Formula & System & Method & Remark & Backward pull on the F atom 6.2 fs into the trajectory [eV/Å] & Backward pull on the F atom 13.25 fs into the trajectory [eV/Å] & Backward pull on the F atom 19.95 fs into the trajectory [eV/Å] & Backward pull on the F atom 28.84 fs into the trajectory [eV/Å] & Backward pull on the F atom 37.84 fs into the trajectory [eV/Å] & Backward pull on the F atom 48.34 fs into the trajectory [eV/Å] \\
\hline
amorphous HfO2 slab, bare before 0.8 HF per nm² were added & recoil ejection of F from the surface, 7.94 eV F recoil perpendicular to and away from the surface, site 0.21 Å below the outermost atom, 1 F–Hf surface bond, cell area 1.19 nm², 0 K, one run & r²SCAN molecular dynamics & the fragment may still share charge with the slab where its flight was stopped; a learned potential made the glass & 3.58 & 2.65 & 1.93 & 1.25 & 0.89 & 0.50 \\